With HSE06, we obtain for ordered Mg₀.₇₅Hg₀.₂₅Se (Pmm2, #25) a CBM effective mass of 0.18 m_0. Calculations on Sc₂STe₂ (Cm, #8) with r2SCAN+D3(BJ) (remark: doubtful: the gap is so narrow that the bands may be inverted) yield a CBM effective mass of 0.60 m_0. Calculations on C₂H₈N₆NiS₂ (P2₁/c, #14) (at a pressure of 1 GPa) with r2SCAN+rVV10 yield a CBM effective mass of 2.70 m_0. With r²SCAN, we obtain for ordered CdMnSe₀.₅Te₁.₅ (P3m1, #156) a CBM effective mass of 0.11 m_0. Calculations on KHBr2 (R-3m) with PBEsol yield a CBM effective mass of 0.43 m_0. Calculations on AlIn₂N₃ (P3m1, #156) (+1% axial strain in the [0001] direction) with LAK yield a CBM effective mass of 0.13 m_0. Calculations on PtRaCl₆ (R3̄m, #166) with r2SCAN+rVV10 (remark: doubtful) yield a CBM effective mass of 0.60 m_0. Calculations on C₅FeO₅ (C2/c, #15) with r2SCAN+D3(BJ) yield a CBM effective mass of 3.87 m_0. With PBEsol, we obtain for AlB₂P₂Sb (P3m1, #156) (remark: doubtful: the gap is so narrow that the bands may be inverted) a CBM effective mass of 0.36 m_0. With LDA, we obtain for NaNCO (R3m, #160) (-2.4% biaxial strain parallel to (0001)) a CBM effective mass of 0.60 m_0. Calculations on C₄H₂₀B₄Br₂N₂O₆ (P1̄, #2) (at a pressure of 3 GPa) with rVV10 (remark: doubtful) yield a CBM effective mass of 8.52 m_0. With rVV10, we obtain for AgNCO (Cm, #8) a CBM effective mass of 1.11 m_0. With PBEsol, we obtain for 3R-copper(I) gallium oxide (uniaxial ε_[112̄0] = +1.5%, ε⊥ = 0) a CBM effective mass of 0.46 m_0. With r²SCAN, we obtain for LaMgNO (Pca2₁, #29) (remark: doubtful) a CBM effective mass of 1.14 m_0. Calculations on C₇H₅NO₅ (P1̄, #2) with r2SCAN+D3(BJ)-ATM yield a CBM effective mass of 3.54 m_0. Calculations on C4Cl4S3 (P-1) with EV93 (remark: doubtful) yield a CBM effective mass of 2.81 m_0. Calculations on ZnPb₂Mg₂Se₅ (Imm2, #44) with PBEsol yield a CBM effective mass of 0.56 m_0. Calculations on β-tetrathiafulvalene (C₆H₄S₄) with PBEsol+D3 yield a CBM effective mass of 5.57 m_0. Calculations on hexagonal SrNiO3 (P63/mmc) (at 3 GPa) with rev-vdW-DF2 yield a CBM effective mass of 1.21 m_0. Calculations on C₆H₁₇AsN₂O₅ (P1̄, #2) with HSE06+D3 yield a CBM effective mass of 0.81 m_0. Calculations on Mg3TeSe2 (Immm) (-2% biaxial strain in the (010) plane) with HSE06 yield a CBM effective mass of 0.26 m_0. With HSE06, we obtain for zirconium orthogermanate (ZrGeO₄) (I4₁/amd, #141) a CBM effective mass of 0.61 m_0. Calculations on CF₅NS₂ (P1̄, #2) (+2% biaxial strain parallel to (100)) with LDA (remark: doubtful: the cell may not be fully relaxed) yield a CBM effective mass of 5.71 m_0. Calculations on O3-lithium chromite (+1.6% axial strain in the [0001] direction) with r²SCAN (remark: not the ground state) yield a CBM effective mass of 1.19 m_0.